DFT results

[r²SCAN] La3Pd4Ge4 (space group Immm), r2SCAN structure, axes a < b < c: specific Sharvin conductance, (111) plane = 0.472 ×10¹⁵ S/m²
[GGA-PBEsol] Rh2B (rhodium boride) (space group Pnma), at the r2SCAN equilibrium geometry, lattice constants ordered b < a < c: specific Sharvin conductance, (001) plane = 0.511 ×10¹⁵ S/m², specific Sharvin conductance, (100) plane = 0.619 ×10¹⁵ S/m², specific Sharvin conductance, (010) plane = 0.626 ×10¹⁵ S/m², specific Sharvin conductance, (110) plane = 0.631 ×10¹⁵ S/m², specific Sharvin conductance, (101) plane = 0.597 ×10¹⁵ S/m², specific Sharvin conductance, (011) plane = 0.613 ×10¹⁵ S/m²
[GGA-PBEsol] intermetallic LaIr5 (space group P6/mmm), geometry optimized at the r²SCAN level: specific Sharvin conductance, (0001) plane = 1.13 ×10¹⁵ S/m², specific Sharvin conductance, (10-10) plane = 0.819 ×10¹⁵ S/m², specific Sharvin conductance, (11-20) plane = 0.840 ×10¹⁵ S/m², specific Sharvin conductance, (10-11) plane = 1.06 ×10¹⁵ S/m²
[r²SCAN] intermetallic La7Pt3 (space group P6_3mc), geometry optimized at the r²SCAN level: specific Sharvin conductance, (0001) plane = 0.261 ×10¹⁵ S/m², specific Sharvin conductance, (10-10) plane = 0.201 ×10¹⁵ S/m², specific Sharvin conductance, (11-20) plane = 0.205 ×10¹⁵ S/m², specific Sharvin conductance, (10-11) plane = 0.240 ×10¹⁵ S/m²
[HSE] intermetallic BaAg2Sn2 (space group I4/mmm), geometry optimized at the r²SCAN level: specific Sharvin conductance, (001) plane = 0.524 ×10¹⁵ S/m², specific Sharvin conductance, (100) plane = 0.415 ×10¹⁵ S/m², specific Sharvin conductance, (110) plane = 0.409 ×10¹⁵ S/m², specific Sharvin conductance, (101) plane = 0.434 ×10¹⁵ S/m², specific Sharvin conductance, (111) plane = 0.419 ×10¹⁵ S/m²
[r2SCAN with spin–orbit coupling] Ni2ScAl (space group Fm-3m) (remark: not checked against measurements): specific Sharvin conductance, (001) plane = 0.701 ×10¹⁵ S/m², specific Sharvin conductance, (110) plane = 0.833 ×10¹⁵ S/m², specific Sharvin conductance, (111) plane = 0.918 ×10¹⁵ S/m², direction-averaged specific Sharvin conductance = 0.830 ×10¹⁵ S/m²
[GGA-PBEsol] hexagonal close-packed strontium, geometry optimized at the r²SCAN level: specific Sharvin conductance, (0001) plane = 0.310 ×10¹⁵ S/m², specific Sharvin conductance, (10-10) plane = 0.188 ×10¹⁵ S/m², specific Sharvin conductance, (11-20) plane = 0.196 ×10¹⁵ S/m², specific Sharvin conductance, (10-11) plane = 0.245 ×10¹⁵ S/m²
[r2SCAN with spin–orbit coupling] Mo5Ge3 (molybdenum germanide) (space group I4/mcm), geometry optimized at the r²SCAN level: specific Sharvin conductance, (001) plane = 0.492 ×10¹⁵ S/m², specific Sharvin conductance, (100) plane = 0.421 ×10¹⁵ S/m², specific Sharvin conductance, (110) plane = 0.393 ×10¹⁵ S/m², specific Sharvin conductance, (101) plane = 0.471 ×10¹⁵ S/m², specific Sharvin conductance, (111) plane = 0.460 ×10¹⁵ S/m²
[r2SCAN with spin–orbit coupling] L12 NbRu3 (space group Pm-3m) (remark: not checked against measurements): specific Sharvin conductance, (001) plane = 1.51 ×10¹⁵ S/m², specific Sharvin conductance, (110) plane = 1.51 ×10¹⁵ S/m², specific Sharvin conductance, (111) plane = 1.53 ×10¹⁵ S/m², direction-averaged specific Sharvin conductance = 1.53 ×10¹⁵ S/m²
[r2SCAN with spin–orbit coupling] W2CoB2 (tungsten cobalt boride) (space group Immm), r2SCAN-relaxed structure, a < b < c: specific Sharvin conductance, (111) plane = 0.700 ×10¹⁵ S/m²
[r²SCAN] D0a Cu3Al, relaxed using the r2SCAN functional, a the shortest axis and b the longest: specific Sharvin conductance, (001) plane = 0.933 ×10¹⁵ S/m², specific Sharvin conductance, (100) plane = 1.05 ×10¹⁵ S/m², specific Sharvin conductance, (010) plane = 0.941 ×10¹⁵ S/m², specific Sharvin conductance, (110) plane = 0.997 ×10¹⁵ S/m², specific Sharvin conductance, (101) plane = 1.01 ×10¹⁵ S/m², specific Sharvin conductance, (011) plane = 0.959 ×10¹⁵ S/m²
[r2SCAN with spin–orbit coupling] cubic perovskite BaNbO3 (space group Pm-3m), geometry optimized at the r²SCAN level: specific Sharvin conductance, (001) plane = 0.436 ×10¹⁵ S/m², specific Sharvin conductance, (110) plane = 0.495 ×10¹⁵ S/m², specific Sharvin conductance, (111) plane = 0.511 ×10¹⁵ S/m²